| compound | symmetry | functional | remark | formation energy [eV/atom] |
|---|---|---|---|---|
| ZrNbFe3Co | R3m | PBEsol | not the ground state | -0.23 |
| Ru2Ni2Cu | I4/mmm | r²SCAN | - | 0.11 |
| Sc8As2Se5S | Immm | PBEsol | - | -1.66 |
| ε1-tricopper germanide | - | r²SCAN | - | 0.01 |
| Mn3FeC4 | Pmm2 | MACE-MPA-0 (machine-learned potential) | - | 0.19 |
| CdZn4Se4Te | Imm2 | HSE06 | - | -0.78 |
| Ca2MgAsSb | Cmc2_1 | HSE06 | - | -1.11 |
| Co2Pt2Cu | Imm2 | PET-OMat-S (machine-learned potential) | - | -0.01 |
| ordered InP0.5Sb0.5 | C2 | HSE06 | - | -0.25 |
| β-TaNO | P2_1/c | SevenNet-l3i5 (machine-learned potential) | - | -1.94 |
| Hf3Ti2W | Cmmm | r2SCAN-L | - | 0.11 |
| Rh2MoWO10 | Pmm2 | r²SCAN | - | -1.46 |